Computed values

- CdMgS2 (space group P3m1), Cu substituting for Cd, 1 in 9: GGA-PBE lattice constant a 4.088 angstrom, lattice constant c 6.657 angstrom, average distance from the impurity site to the 4 nearest atoms 2.339 angstrom, relative change in mean atomic volume -1.914 %
- PdZrWS₆ (space group #8): PBE+D3(BJ) lattice constant a 11.36 angstrom, lattice constant b 3.260 angstrom, lattice constant c 9.797 angstrom, mass density 5.727 g/cm^3, nearest-neighbor distance averaged over all atoms 2.400 angstrom, lattice angle β of the conventional cell 113.4 degrees
- LiCuBr₂ (space group #31), Cd at the Cu position, doped with 25% cadmium: GGA-PBEsol lattice constant a 4.065 angstrom, lattice constant c 6.779 angstrom, average distance from the impurity site to the 4 nearest atoms 2.859 angstrom
- Mg₆SiSn₂ (space group #71): GGA-PBEsol lattice constant a 4.675 angstrom, lattice constant b 6.608 angstrom, lattice constant c 13.98 angstrom, mass density 3.163 g/cm^3, nearest-neighbor distance averaged over all atoms 2.796 angstrom, minimum distance between any two atoms 2.752 angstrom
- LiYSe₂ (space group #166): r²SCAN lattice constant a 4.057 angstrom, lattice constant c 19.43 angstrom
- LaAl₂Ge₂ (space group #164), Si at the Ge position, on 1 of 12 sublattice sites: GGA-PBE lattice constant a 4.325 angstrom, lattice constant c 7.018 angstrom, average distance from the impurity site to the 4 nearest atoms 2.538 angstrom, relative change in mean atomic volume -0.446 %
- AlBP₂ (space group #12): rVV10 lattice constant a 11.96 angstrom, lattice constant b 3.483 angstrom, lattice constant c 6.252 angstrom
- C₂Si (space group #156), Ga at the C position (site 4 of 4), doped with 2.78% gallium: r²SCAN lattice constant a 2.954 angstrom, lattice constant c 7.261 angstrom, average nearest-neighbor distance at the doped site 1.831 angstrom, relative change in mean atomic volume 2.847 %
- Au₃CuSn₄ (space group #164): GGA-PBEsol lattice constant a 4.278 angstrom, lattice constant c 10.82 angstrom, mass density 10.94 g/cm^3, nearest-neighbor distance averaged over all atoms 2.720 angstrom, minimum distance between any two atoms 2.589 angstrom
- In₅GaN₃As₃ (space group #157): LDA lattice constant a 6.497 angstrom, lattice constant c 6.504 angstrom
- β-H₂NiO₂, Cr at the Ni position, on 1 of 9 sublattice sites: rev-vdW-DF2 lattice constant a 3.155 angstrom, lattice constant c 4.458 angstrom, average distance from the impurity site to the 6 nearest atoms 2.006 angstrom, relative change in mean atomic volume 1.060 %
- SnSi₇C₈ (space group #8): r²SCAN lattice constant a 21.28 angstrom, lattice constant b 3.136 angstrom, lattice constant c 5.441 angstrom, lattice angle β of the conventional cell 104.8 degrees
- Mn3AlC (space group Pm-3m): GGA-PBE lattice constant a 3.807 angstrom, mass density 6.131 g/cm^3, nearest-neighbor distance averaged over all atoms 2.061 angstrom, average bond length from Al to its 12 closest atoms 2.692 angstrom; vs experimental value: a = 3.856 Å (cubic antiperovskite)
- NaGaH₄ (space group #63), Li at the Na position, on 1 of 6 sublattice sites: GGA-PBEsol lattice constant a 6.837 angstrom, lattice constant b 6.184 angstrom, lattice constant c 6.968 angstrom, average distance from the impurity site to the 8 nearest atoms 2.293 angstrom, relative change in mean atomic volume -3.454 %
- SiSn (space group #8): r²SCAN lattice constant a 7.372 angstrom, lattice constant b 12.77 angstrom, lattice constant c 17.50 angstrom
- W₂Mo₃N₅ (space group #187): GGA-PBEsol lattice constant a 2.845 angstrom, lattice constant c 14.27 angstrom
- alpha-Sn (space group Fd-3m): GGA-PBEsol lattice constant a 6.537 angstrom, mass density 5.645 g/cm^3, nearest-neighbor distance averaged over all atoms 2.831 angstrom, smallest separation between two non-hydrogen atoms 2.831 angstrom; vs experimental value: a = 6.47 Å (α, gray, diamond cubic, 291 K), density 5.75 g/cm³ (grey tin, 293 K)
- Al₃V₃N₈ (space group #146), C at the N position (next to 3 Al), doped with 6.25% carbon: GGA-PBEsol lattice constant a 9.851 angstrom, lattice constant c 5.702 angstrom, average distance from the impurity site to the 3 nearest atoms 1.830 angstrom, relative change in mean atomic volume 0.029 %
- TaWN₂ (space group #25), O at the N position (next to 6 Ta), on 1 of 12 sublattice sites: r²SCAN lattice constant a 2.900 angstrom, lattice constant b 8.681 angstrom, lattice constant c 5.003 angstrom, average distance from the impurity site to the 6 nearest atoms 2.257 angstrom, relative change in mean atomic volume 0.309 %
- MnPt₂Ni₉ (space group #10), Co at the Pt position, on 1 of 4 sublattice sites: GGA-PBEsol lattice constant a 5.023 angstrom, lattice constant b 3.550 angstrom, lattice constant c 7.945 angstrom, average distance from the impurity site to the 12 nearest atoms 2.477 angstrom, relative change in mean atomic volume -1.677 %
- PtCuSn₂ (space group #164): LDA lattice constant a 4.084 angstrom, lattice constant c 5.198 angstrom, mass density 10.97 g/cm^3, nearest-neighbor distance averaged over all atoms 2.640 angstrom, minimum distance between any two atoms 2.599 angstrom
- zinc-blende SiC, N at the C position, on 1 of 27 sublattice sites: r²SCAN lattice constant a 4.347 angstrom, average distance from the impurity site to the 4 nearest atoms 1.912 angstrom, relative change in mean atomic volume -0.527 %
- In3GaGeTe5 (space group C2), As substituting for Te (site 5 of 5), 1 in 15: r²SCAN lattice constant a 7.450 angstrom, lattice constant b 21.47 angstrom, lattice constant c 4.295 angstrom, average distance from the impurity site to the 6 nearest atoms 2.785 angstrom, relative change in mean atomic volume -1.694 %
- LaH2F (space group P6/mmm): GGA-PBEsol lattice constant a 4.142 angstrom, lattice constant c 4.620 angstrom, mass density 3.869 g/cm^3, nearest-neighbor distance averaged over all atoms 2.351 angstrom, minimum distance between any two atoms 2.310 angstrom
- Zn₆SSe₄Te (space group #156): GGA-PBEsol lattice constant a 4.009 angstrom, lattice constant c 19.64 angstrom
- Si₃C₂Ge (space group #4), P at the Ge position, on 1 of 4 sublattice sites: r²SCAN lattice constant a 3.265 angstrom, lattice constant b 5.501 angstrom, lattice constant c 8.881 angstrom, average distance from the impurity site to the 4 nearest atoms 2.270 angstrom, relative change in mean atomic volume -1.527 %
- CoNi₃Si₄, (100)-oriented film, thickness ≈ 8 Å, indices referred to the ordered cell: GGA-PBE lattice constant a 3.282 angstrom, lattice constant b 7.710 angstrom, nearest-neighbor distance averaged over all atoms 2.293 angstrom, height difference Δz between the highest and lowest atoms 6.741 angstrom
- NaCl-type SnSb, Si at the Sb position, on 1 of 16 sublattice sites: GGA-PBEsol lattice constant a 6.060 angstrom, average distance from the impurity site to the 6 nearest atoms 2.875 angstrom, relative change in mean atomic volume -1.478 %
- Cu4InGa3O8 (space group P2/m), Pd substituting for Cu (site 2 of 2), 25% Pd: r²SCAN lattice constant a 5.291 angstrom, lattice constant b 3.025 angstrom, lattice constant c 11.68 angstrom, average distance from the impurity site to the 2 nearest atoms 1.998 angstrom, relative change in mean atomic volume 0.918 %
- AlGaP2 (space group P-4m2): GGA-PBEsol lattice constant a 3.858 angstrom, lattice constant c 5.453 angstrom, mass density 3.246 g/cm^3, nearest-neighbor distance averaged over all atoms 2.361 angstrom, average bond length from Al to its 4 closest atoms 2.363 angstrom
- MoSi2-type AlAu₂: GGA-PBE lattice constant a 3.060 angstrom, lattice constant c 10.85 angstrom
- In₇PAs₆ (space group #146): r²SCAN lattice constant a 11.37 angstrom, lattice constant c 10.53 angstrom